Calculated properties

When AlAs4Ca4Li (P21, No. 4) is calculated with r2SCAN, the formation enthalpy is -1.26 eV/atom.
When AlBrSe (R3m, No. 160) is calculated with HSE06+D3, the magnetization M is 0.00 Bohr magnetons per atom.
When Ba2Ga2GeP2N8 (Pmn21) is calculated with r2SCAN+rVV10, the hole effective mass in the heaviest direction is 3.90 mₑ, the vertical energy spacing from the valence band edge to the next band below is 0.22 eV, the closest approach in energy of the top valence band to the next lower band around the VBM is 0.00 eV and the energy separation between the VBM and the opposite-spin valence band edge is 0.00 eV.
We ran r2SCAN+rVV10 on Li2PbSe3 (Cmc21) and found that its bulk modulus K is 28 GPa.
When CdTa2O6 (cadmium metatantalate) (Pnma, No. 62) is calculated with HSE06, the calculated energy gap is 5.09 eV.
When BeGeN2 (Pmc21, No. 26) (temperature: 300) is calculated with Boltzmann equation in r2SCAN, the r2SCAN BTE lattice thermal conductivity at 300 K, averaged over x, y and z is 87.09 W/(m·K), the κ_lat along the lowest-conductivity axis (T = 300 K, r²SCAN) is 65.2 W/(m·K), the highest-to-lowest directional ratio of lattice thermal conductivity κl at 300 K obtained by solving the BTE with r2SCAN force constants is 1.96, the r2SCAN BTE mode-averaged phonon linewidth normalized by frequency at 300 K is 0.24 % and the r2SCAN BTE coherent share of κ_lat at 300 K is 0.11 %.
When Al4CaRh (Pmma, No. 51) is calculated with r2SCAN, the formation enthalpy is -0.64 eV/atom.
When GeLi2Se3 (Amm2, No. 38) is calculated with ensemble Monte Carlo (on r2SCAN's valleys corrected by HSE06) (remark: with couplings borrowed from higher states), the electron drift velocity vd at E = 100 kV/cm is 1.15 10⁷ cm/s.
When a (210) slab of As4Mn4Ni3 (P-43m, No. 215) is calculated with r2SCAN, the surface formation energy is 1.24 J m⁻².
When orange mercury diiodide (P42/nmc, No. 137) is calculated with a photodiode's simulation (drift-diffusion, with HSE06's gap and AMSET on r2SCAN's bands), the PD bandwidth is 1.92 GHz, the η × f_3dB is 1.92 GHz, the saturation photocurrent density is 88.5 A/cm² and the QE (λ = 355 nm) is 100 %.
When a (211) slab of AgDy2Rh (Fm-3m, No. 225) is calculated with r2SCAN, the surface formation energy is 1.23 J m⁻².
We ran r2SCAN on Br2H12K8Ni3 (Pm-3m, No. 221) (temperature: 300) and found that its r2SCAN BTE lattice thermal conductivity along c at 300 K is 1.23 W/(m·K).
When NaAlAs4 (Pnma) (temperature: 600, bands: hse06, carriers: electrons, doping: 19) is calculated with AMSET without the carriers' screening of phonons (r2SCAN's bands fitted to HSE06's, with spin-orbit coupling), the Seebeck coefficient calculated with AMSET at 600 K and an electron concentration of 10¹⁹ cm⁻³ is -262 μV/K, the peak n-type thermoelectric power factor S²σ at 600 K from AMSET is 15.1 μW/(cm K²), the AMSET power factor at 600 K and optimal electron doping along the most favourable axis is 31.2 μW/(cm K²), the n-type power factor anisotropy at 600 K (AMSET, best-axis peak over worst-axis value at the same doping) is 26.6 and the zT_max (n-type, 600 K, assumed κ_lat) is 0.68.
We ran r2SCAN+U on O5TiTlV (P212121, No. 19) and found that its four-phonon contribution to the total scattering rate of heat-carrying phonons at 300 K (BTE, r2SCAN+U) is 14.1 %.
When Cu4HfMg2O8Ti (C2, No. 5) (wavelength: 589) is calculated with HSE06 with independent particles, the HSE06 absorption coefficient at 589 nm is 0 per μm, the independent-particle optical dielectric constant from the HSE06 band structure is 4.55 and the Abbe number from the HSE06 band structure is 11.2.
We ran rev-vdW-DF2 on InMoS3 (P312, No. 149) and found that its magnetization M is 0.00 Bohr magnetons per atom.
We ran r2SCAN on LiNiH3 (Pm-3m) and found that its mass density is 3.44 g/cm^3, its ΔE vs. competing phases is -21 meV per atom, its cohesive energy of the solid is 2.93 eV/atom and its N(EF) is 0.14 per eV per atom.
When Nb3O20V5 (P4, No. 75) is calculated with r2SCAN+U, the G is 42 GPa and the E is 95 GPa.
We ran r2SCAN on BH3Pd4 (Pbam, No. 55) and found that its bulk modulus K is 140 GPa.
When a (0001) slab of C8Nb (P6/mmm, No. 191) is calculated with LDA, the surface formation energy is 1.17 J m⁻².
When ZnCl2 (Ibam) is calculated with r2SCAN+rVV10, the magnetization M is 0.00 Bohr magnetons per atom.
When BaBe8As2P4 (Immm) is calculated with r2SCAN+rVV10 (remark: without scattering by electrons), the κph,a (300 K, r2SCAN BTE) is 16.23 W/(m·K), the lattice thermal cond. κ_latt ∥ b (T = 300 K, r2SCAN, Boltzmann eq.) is 12.59 W/(m·K), the r2SCAN BTE lattice thermal conductivity along c at 300 K is 4.21 W/(m·K), the average lattice thermal conductivity κL at 300 K without isotope scattering (Boltzmann transport equation, r2SCAN) is 11.05 W/(m·K) and the max. principal κL (300 K, BTE, r2SCAN) is 16.23 W/(m·K).
When AlAsIrO3Sr2 (P4/nmm, No. 129) is calculated with r2SCAN, the magnetization M is 0.00 Bohr magnetons per atom.
We ran r2SCAN+rVV10 on AsBGa2S2 (P3m1, No. 156) and found that its V/N is 18.7 Å3/atom.
We ran AMSET without the carriers' screening of phonons (r2SCAN's bands fitted to HSE06's, with spin-orbit coupling) on Ag2InGaTe3Se (P1) (temperature: 900, bands: hse06, carriers: holes, doping: 19) and found that its polar optical phonon (POP) fraction of intrinsic hole scattering at 900 K is 89 %, its intrinsic hole–polar-phonon scattering rate at 900 K is 116.8 per ps, its hole conductivity σp from AMSET (10¹⁹ holes/cm³, 900 K) is 26 S/cm and its p-type Seebeck coefficient S (10¹⁹ cm⁻³, 900 K, AMSET) is 429 μV/K.
We ran r2SCAN on Al2Be3Ni (P63/mmc, No. 194) and found that its mass density is 3.73 g/cm^3, its ΔE vs. competing phases is 19 meV per atom, its cohesive energy of the solid is 4.16 eV/atom and its N(EF) is 0.15 per eV per atom.
When Na16In4GeTe12 (I23) is calculated with r2SCAN, the G is 8 GPa and the E is 22 GPa.
We ran r2SCAN on MgP2 (I4122, No. 98) and found that its calculated energy gap is 1.58 eV.
We ran AMSET without the carriers' screening of phonons (r2SCAN's bands fitted to HSE06's, with spin-orbit coupling) on Mo3O8Zn2 (P63mc, No. 186) and found that its μn at 900 K from AMSET is 0.0 cm²/Vs, its peak n-type thermoelectric power factor S²σ at 900 K from AMSET is 1.2 μW/(cm K²), its Seebeck coefficient calculated with AMSET at 900 K and an electron concentration of 10¹⁹ cm⁻³ is -641 μV/K, its zT_max (n-type, 900 K, assumed κ_lat) is 0.11, its AMSET electron mobility along the second-best axis at 900 K is 0.0 cm²/Vs and its inverse electron lifetime due to polar phonons in the impurity-free crystal at 900 K is 675.3 per ps.
When NaBa2CoN2 (P42/mnm) is calculated with r2SCAN, the magnetization M is 0.33 Bohr magnetons per atom.
As measured, VO2 (P21/c) has a work function of 4.81 eV. When a (100) slab of VO2 (vanadium(IV) oxide) (Pbcn, No. 60) is calculated with r2SCAN, the WF is 7.16 eV.
We ran r2SCAN+rVV10 on Se3Sr (P-421m, No. 113) (temperature: 300) and found that its max. principal κL (300 K, BTE, r2SCAN) is 1.16 W/(m·K), its average lattice thermal conductivity κL at 300 K without isotope scattering (Boltzmann transport equation, r2SCAN) is 1.15 W/(m·K), its four-phonon contribution to the total scattering rate of heat-carrying phonons at 300 K (BTE, r2SCAN) is 8.7 %, its thermal-conductivity-weighted median phonon mean free path at 300 K from r2SCAN BTE calculations is 9.1 nm, its κph,a (300 K, r2SCAN BTE) is 1.13 W/(m·K) and its lattice thermal cond. κ_latt ∥ b (T = 300 K, r2SCAN, Boltzmann eq.) is 1.13 W/(m·K).